cubic Laves phase SrIr$_2$ (3 1 1), terminated by half a plane of Ir, with Sr beneath; r²SCAN; outward relaxation of surface Ir atoms relative to the slab center -0.45 Å
Ca2BiVO6 (Cmc21), Li on Ca's site, in the growth that favours it most; r2SCAN with HSE06 band edges (remark: further charges may be stable); ΔH$_f$ (E$_F$ = E$_{VBM}$ + E$_g$/2) 0.24 eV
Mg$_2$SnGeP$_4$ (I$\bar{4}$, no. 82), vanadium substitutional on Sn; HSE; (+1/0) defect level above the top of the valence band 0.04 eV; (+1/0) defect level below the bottom of the conduction band 2.24 eV; (0/−1) defect level above the top of the valence band 0.86 eV; (0/−1) defect level below the bottom of the conduction band 1.41 eV
zinc-blende SiGe, H$_{i}$–Vac$_{Ge}$ center, modeled as an ordered alloy; r²SCAN (remark: v_Ge–H_i(-2) can rearrange into a lower defect; v_Ge–H_i(-3) can rearrange into a lower defect; at or just beyond a band edge in HSE06); (−2/−3) defect level above the top of the valence band 1.01 eV
RbYTe2 (P63/mmc), (10-10) surface, ending in Rb (out of RbTe2) over 2 Te (out of RbTe2) and 2 Y; r2SCAN+rVV10; mean of the two principal surface stresses (tension positive) 0.3 N/m
xenotime YPO$_4$; r2SCAN with HSE06 band edges (remark: only lower bounds); p-type doping limit above the VBM 0.72 eV; n-type pinning energy below the conduction band minimum 1.73 eV
Y3IrGa3 (C2/m), (010) surface, ending in Y3IrGa3 over Y3IrGa3; r²SCAN; outward relaxation of surface Ir atoms relative to the slab center -0.08 Å
NbSbO4 (Pna21), Nb on Sb's site; r2SCAN with HSE06 band edges (remark: further charges may be stable); number of unpaired spins in charge state +2 0.00; number of unpaired spins in charge state +1 1; number of unpaired spins in charge state 0 2
Cu$_2$CdGeSe$_2$S$_2$ (Fmm2, no. 42), point defect Vac$_{Se}$, at the chemical potential limit most favorable to the defect; r2SCAN with HSE06 band edges (remark: further charges may be stable); charge-state 0 formation energy (E$_F$ at the VB maximum) 1.31 eV
CaPdSi (0 0 1) (P2$_1$/c, no. 14), Pd-terminated, with Ca beneath; r²SCAN; E$_{surf}$ 1.25 J/m2
Ba2MgSi2O7 (P-421m), O vacancy, site 4e at 0.36 0.86 0.75, in the growth that favours it most; r2SCAN with HSE06 band edges (remark: further charges may be stable; From another starting structure this defect rearranged the whole cell, so a lower form exists, its energies are upper limits, and its levels may be wrong); ΔH$_f$ (E$_F$ = E$_{VBM}$ + E$_g$/2) 1.04 eV
Sr5CaAl2O8F2 (Fmm2), Si on Al's site; DD-RSH-CAM; (+1/−1) defect level above the top of the valence band 6.82 eV; (+1/−1) defect level below the bottom of the conduction band 0.98 eV; (−1/−3) defect level above the top of the valence band 7.38 eV; (−1/−3) defect level below the bottom of the conduction band 0.43 eV